Simulation summary

Compound; Case; Functional; Remark; Shortest adsorbate-surface C(ads)···In(surf) contact (non-bonded) [Å]; Largest change in d(C–H) from the free to the adsorbed molecule [Å]
CH4 on unpassivated In0.5Ga0.5As(110); coverage 0.69 per nm², intact; r²SCAN+rVV10; the alloy is an ordered stand-in; 3.17; 0.004